First-principles data

Formula  System  Theory  Remark  Log10 of the equilibrium constant at 25 °C
ligand exchange [WO(O2)2(OH)2]²⁻ + H2O2 → [WO(O2)3]²⁻ + 2 H2O in water  ligand, in any protonation state: peroxide  PBE0-D3(BJ)/SMD//B3LYP-D4 with no outer waters  not checked against measurements, and ωB97M-V/SMD's mean absolute error on binding constants is 8.1 log units  5.9